First-principles data

MgCdZn$_2$S$_4$ in P3m1 by PET-OMat-S+D3(BJ) (machine-learned potential) → isotropic shear modulus μ (Hill approximation) 23.25 GPa, Young's modulus E in the Hill approximation 62.41 GPa, elastic stiffness coefficient c$_{11}$ 96.55 GPa, elastic stiffness coefficient c$_{12}$ 51.95 GPa, elastic stiffness coefficient c$_{13}$ 44.69 GPa, elastic stiffness coefficient c$_{33}$ 118.0 GPa
MnFeCo$_2$ in I-4m2 by SevenNet-l3i5 (machine-learned potential) → isotropic shear modulus μ (Hill approximation) 100.1 GPa, Young's modulus E in the Hill approximation 253.3 GPa, elastic stiffness coefficient c$_{11}$ 268.9 GPa, elastic stiffness coefficient c$_{12}$ 171.0 GPa, elastic stiffness coefficient c$_{13}$ 150.9 GPa, elastic stiffness coefficient c$_{33}$ 186.4 GPa
ScZrSe in P4/nmm by PET-OMat-S (machine-learned potential) → isotropic shear modulus μ (Hill approximation) 35.36 GPa, Young's modulus E in the Hill approximation 91.78 GPa, elastic stiffness coefficient c$_{11}$ 106.7 GPa, elastic stiffness coefficient c$_{12}$ 76.75 GPa, elastic stiffness coefficient c$_{13}$ 46.10 GPa, elastic stiffness coefficient c$_{33}$ 130.1 GPa
Ti$_2$Mn$_3$Si in P6$_3$/mmc by PET-OMat-S (machine-learned potential) → isotropic shear modulus μ (Hill approximation) 88.78 GPa, Young's modulus E in the Hill approximation 230.2 GPa, elastic stiffness coefficient c$_{11}$ 313.8 GPa, elastic stiffness coefficient c$_{12}$ 147.4 GPa, elastic stiffness coefficient c$_{13}$ 110.1 GPa, elastic stiffness coefficient c$_{33}$ 333.2 GPa
Ta2Mo9 in P-1 by EAM (force field) → isotropic shear modulus μ (Hill approximation) 111.3 GPa, Young's modulus E in the Hill approximation 290.6 GPa, isotropic Poisson ratio (VRH) 0.306, polycrystalline longitudinal sound velocity 5.861 km/s, shear sound speed (polycrystalline) 3.100 km/s, Debye temperature derived from elastic moduli 409.6 K
W$_4$Pt$_4$AgAu$_3$ in I4mm by EAM (force field) (remark: doubtful: it relaxed to a cell whose proportions differ from the given one's by over 8%) → isotropic shear modulus μ (Hill approximation) 27.96 GPa, Young's modulus E in the Hill approximation 79.13 GPa, frequency of the highest optical mode at Γ in the computed cell 169.9 cm⁻¹, WPtAg–WPtAu mixing energy (P4/nmm endmembers as reference) -3.504 meV/atom, isotropic Poisson ratio (VRH) 0.415, polycrystalline longitudinal sound velocity 3.209 km/s
Cu$_4$Ni$_2$InSn in Imma by PET-OMat-S (machine-learned potential) → isotropic shear modulus μ (Hill approximation) 37.25 GPa, Young's modulus E in the Hill approximation 101.8 GPa, frequency of the highest optical mode at Γ in the computed cell 228.6 cm⁻¹, isotropic Poisson ratio (VRH) 0.366, polycrystalline longitudinal sound velocity 4.409 km/s, shear sound speed (polycrystalline) 2.026 km/s
TaNi$_6$Cu$_5$ in P2/m by SevenNet-l3i5 (machine-learned potential) → isotropic shear modulus μ (Hill approximation) 64.24 GPa, Young's modulus E in the Hill approximation 172.2 GPa, isotropic Poisson ratio (VRH) 0.340, polycrystalline longitudinal sound velocity 5.126 km/s, shear sound speed (polycrystalline) 2.522 km/s, Debye temperature derived from elastic moduli 371.8 K
Nb$_2$Sn in I4/mmm by MACE-MPA-0 (machine-learned potential) → isotropic shear modulus μ (Hill approximation) 73.29 GPa, Young's modulus E in the Hill approximation 191.3 GPa, elastic stiffness coefficient c$_{11}$ 229.1 GPa, elastic stiffness coefficient c$_{12}$ 144.5 GPa, elastic stiffness coefficient c$_{13}$ 110.6 GPa, elastic stiffness coefficient c$_{33}$ 282.5 GPa
Cu$_2$HgSiTe$_4$ in Pmn2$_1$ by PET-MAD-S 1.6+D3(BJ) (machine-learned potential) → isotropic shear modulus μ (Hill approximation) 21.75 GPa, Young's modulus E in the Hill approximation 57.65 GPa, frequency of the highest optical mode at Γ in the computed cell 351.5 cm⁻¹, isotropic Poisson ratio (VRH) 0.325, polycrystalline longitudinal sound velocity 3.591 km/s, shear sound speed (polycrystalline) 1.828 km/s
AgCuGa2Se4 in I-4 by B3LYP → isotropic shear modulus μ (Hill approximation) 24.39 GPa, Young's modulus E in the Hill approximation 63.21 GPa, elastic stiffness coefficient c$_{11}$ 72.74 GPa, elastic stiffness coefficient c$_{12}$ 39.75 GPa, elastic stiffness coefficient c$_{13}$ 41.79 GPa, elastic stiffness coefficient c$_{33}$ 71.78 GPa
Sr$_4$SbAsBr$_2$ in I-4m2 by DFT (PBEsol) → isotropic shear modulus μ (Hill approximation) 18.48 GPa, Young's modulus E in the Hill approximation 45.78 GPa, frequency of the highest optical mode at Γ in the computed cell 166.1 cm⁻¹, Sr$_2$SbBr–Sr$_2$AsBr mixing energy (I41/amd endmembers as reference) 7.070 meV/atom, isotropic Poisson ratio (VRH) 0.239, polycrystalline longitudinal sound velocity 3.499 km/s